GAM gives Si substituting for As (site 1 of 3) in GaAl6As7 (space group R3) (1 in 28) (remark: doubtful: it includes the strain energy of another functional's geometry) an energy of substitution of 1.73 eV.
LDA gives a cadmium dopant on a calcium site in CaGe₂PtSi (space group I4mm) (substitution level 1/5) (remark: doubtful: it includes the strain energy of another functional's geometry) an energy of substitution of 3.35 eV.
SevenNet-l3i5 (machine-learned potential) gives a selenium dopant on an arsenic site in As₂Li₂Th (space group P3̄m1) (substitution level 1/18) an energy of substitution of -1.09 eV.
LDA gives a tin dopant on a bismuth site (8-fold site) in BaBi₂CaZn (space group Cmc2₁) (substitution level 1/12) (remark: doubtful: it includes the strain energy of another functional's geometry) an energy of substitution of 0.61 eV.
PBEsol gives Ti substituting for Al in In4AlSb5 (space group I-4) (1 in 4) (remark: doubtful) an energy of substitution of 0.96 eV.
r2SCAN predicts that Nb substituting for Zr in Zr2In9 (space group P-3m1) (1 in 6) has an energy of substitution of 1.45 eV.
PET-OMat-S (machine-learned potential) gives an aluminum dopant on a tin site in Ga₂La₂Sn (space group P4/mbm) (substitution level 1/6) an energy of substitution of 0.69 eV.
PBEsol predicts that an aluminum dopant on a titanium site in CaO₄Ti₂ (space group Cmcm) (substitution level 1/12) has an energy of substitution of 0.41 eV.
LDA gives an antimony dopant on a tin site in CdCu₂S₃SeSn (space group Cm) (substitution level 1/4) (remark: doubtful: it includes the strain energy of another functional's geometry) an energy of substitution of 1.26 eV.
r2SCAN+D3(BJ) gives an antimony dopant on a sulfur site (site 2 of 5) in Pt₂S₅Se₃Sn₂ (space group Pm) (substitution level 1/10) an energy of substitution of 1.73 eV.
r2SCAN gives a lithium dopant on a palladium site in Cu₃Pd₂ (space group C2/m) (substitution level 1/12) an energy of substitution of -0.24 eV.
HSE06 gives an oxygen dopant on a sulfur site in AsLa₈S₃Te₄ (space group R3̄m) (substitution level 1/6) an energy of substitution of 0.18 eV.
r2SCAN predicts that Sr substituting for Mo in MoAl5 (space group C2/c) (1 in 6) has an energy of substitution of 4.57 eV.
PBEsol predicts that a tantalum dopant on a titanium site in Sn₂TiV₅ (space group P4̄m2) (substitution level 1/4) has an energy of substitution of 0.39 eV.
PBEsol predicts that Al substituting for In in Y2ScInN4 (space group R3m) (1 in 4) has an energy of substitution of -1.85 eV.
r2SCAN predicts that a nickel dopant on a gold site in AgAu₂Sr₅ (space group Fmmm) (substitution level 1/8) has an energy of substitution of 2.01 eV.
mBEEF predicts that an indium dopant on a gold site in Au₂Y (space group I4/mmm) (substitution level 1/18) (remark: doubtful: it includes the strain energy of another functional's geometry) has an energy of substitution of 0.86 eV.
PET-OMat-S (machine-learned potential) gives a magnesium dopant on a bismuth site (11-fold site) in AgAu₄Bi₂In₃ (space group P3m1) (substitution level 1/6) an energy of substitution of -0.93 eV.
PBEsol gives Cu substituting for V in ZnV2O4 (space group Fd-3m) (1 in 8) (remark: not the ground state) an energy of substitution of 2.95 eV.
PET-OMAD-S (machine-learned potential) predicts that a copper dopant on a silicon site in Al₄LaPd₂Si (space group P4/nmm) (substitution level 1/4) has an energy of substitution of 1.05 eV.
r2SCAN predicts that a magnesium substitutional in gray tin (tin) (substitution level 1/32) has an energy of substitution of 0.82 eV.
r2SCAN predicts that a bismuth dopant on an antimony site (site 1 of 2) in Ni₄Sb₄TiZr₂ (space group I4̄2m) (substitution level 1/12) has an energy of substitution of 0.79 eV.
SOGGA gives a bismuth dopant on a platinum site (site 1 of 2) in Pt₃S₈V (space group P3̄m1) (substitution level 1/9) (remark: doubtful: it includes the strain energy of another functional's geometry) an energy of substitution of 1.56 eV.
BEEF-vdW predicts that an aluminum dopant on a gallium site in ordered Mg₇In₀.₅Ga₀.₅ (space group P4/mmm) (substitution level 1/4) (remark: doubtful: it includes the strain energy of another functional's geometry) has an energy of substitution of 0.31 eV.
r2SCAN gives a nitrogen dopant on an oxygen site (3-fold site) in AuCaO₆Pt₂ (space group C2/m) (substitution level 1/18) an energy of substitution of 2.05 eV.
PET-OMat-S (machine-learned potential) gives an aluminum dopant on a platinum site in PtV₇ (space group Im3̄m) (substitution level 1/4) an energy of substitution of 1.10 eV.
r2SCAN predicts that a tantalum dopant on a germanium site in A15 GeMo₃ (substitution level 1/8) has an energy of substitution of 0.97 eV.
PET-OMat-S (machine-learned potential) predicts that a vanadium dopant on a manganese site in Au₂MgMn (space group P4/mmm) (substitution level 1/8) has an energy of substitution of 0.42 eV.
r2SCAN+SOC predicts that a bismuth dopant on a germanium site in GeS₂SiY₄ (space group I4̄m2) (substitution level 1/4) has an energy of substitution of 0.30 eV.
r2SCAN predicts that an indium dopant on a bismuth site in AgBiYb (space group P6₃mc) (substitution level 1/12) has an energy of substitution of 0.15 eV.
PET-OMat-S (machine-learned potential) predicts that an iridium dopant on a titanium site in Cu3Au-type Pt₃Ti (substitution level 1/8) has an energy of substitution of 4.10 eV.
r2SCAN+rVV10 predicts that a zirconium dopant on a vanadium site (15-fold site) in Cr₇V₆ (space group R3̄m) (substitution level 1/24) has an energy of substitution of 0.49 eV.